tetragonal WPd₂In in P4/mmm | HSE (remark: without LO-TO splitting) | highest zone-center phonon frequency: 170 cm⁻¹
NiAs-type BaO | MS-PBEl | volume: 20.9 Å³ per atom
triclinic RbCdSbBr₃Cl₃ in P1 | HSE | calculated smallest direct gap: 3.970 eV
argyrodite Li₆PO₅Br | GGA-PBEsol | volume: 10.9 Å³ per atom
Ti3Co2Cu in P4/mmm, +3% biaxial strain in the (001) plane | r²SCAN (remark: doubtful; without LO-TO splitting) | highest zone-center phonon frequency: 289 cm⁻¹
tetragonal CaBe₂PAs in I4mm, constrained to the SrBe₂PAs lattice | HSEsol | calculated smallest direct gap: 1.442 eV
scheelite-type BaMoO₄ in I4₁/a, +1.5% (001) biaxial strain | HSE06+BSE | binding energy of the lowest direct exciton: 2.037 eV | energy of the lowest bright exciton: 3.833 eV | refractive index at 589 nm with excitons: 1.944
tetragonal RhCoPd₂As₂ in P-4m2 | GGA-PBEsol | volume: 14.3 Å³ per atom
tetragonal Mg₅PdAl in P4/mmm | HISS | elastic constant C33: 78.40 GPa | elastic constant C44: 41.06 GPa | Poisson's ratio (Hill average): 0.240 | longitudinal speed of sound in a polycrystal: 5.752 km/s | transverse speed of sound in a polycrystal: 3.364 km/s | elastic Debye temperature: 405.2 K
rhombohedral In₅N₄P in R3m | PET-OMat-S (machine-learned potential) | elastic constant C44: 34.92 GPa | Poisson's ratio (Hill average): 0.318 | Vickers hardness (empirical estimate): 6.173 GPa | longitudinal speed of sound in a polycrystal: 4.994 km/s | transverse speed of sound in a polycrystal: 2.579 km/s | elastic Debye temperature: 328.9 K
Al7P3As3Sb in R3m, on the lattice of Ga7P3As3Sb | GW (G0W0 from r²SCAN) | calculated band gap: 0.99 eV
SrInO3 in Pm-3m | SOGGA | volume: 14.1 Å³ per atom